Calculated properties

compound, case, functional, Seebeck coefficient at 600 K (doping 1e+18 per cm³) [μV/K], Seebeck coefficient at 600 K (doping 1e+19 per cm³) [μV/K], Seebeck coefficient at 600 K (doping 1e+20 per cm³) [μV/K], Seebeck coefficient at 600 K (doping 1e+21 per cm³) [μV/K]
cubic perovskite neodymium aluminum oxide, p-type transport, hybrid DFT (HSE06), 731, 533, 337, 159